We ran HSE06 ΔSCF on r2SCAN+rVV10 geometries on a surface Zr atom (bonded to 6 O, and to F of the adsorbate; 0.8 Å below the adsorbate-free surface's top heavy atom; one of 2 alike) beside reacted hexafluorobutadiene (split into C4F4 (on O and Zr) and 2 × F (on Zr)) on clean m-ZrO2(-111) (adsorbed at an areal density of 0.75/nm²) (remark: its lab check passed, but had no case like this; its calibration, in a metal, may not carry over; other products may be lower; less sure for a transition metal in a compound) and found that its Zr 3d5/2 BE (vs. E_vac of the adsorbate-free surface, one-point calibration to experiment) is 187.02 eV.